{"formula": "NiB4", "sg": "R-3m, no. 166", "case": "(0001) in-plane biaxial strain of -1%", "xc": "MACE-MPA-0 (machine-learned potential)", "strain-induced change in total energy [meV atom⁻¹]": 1.686, "mean biaxial stress (tension positive) [GPa]": -3.665}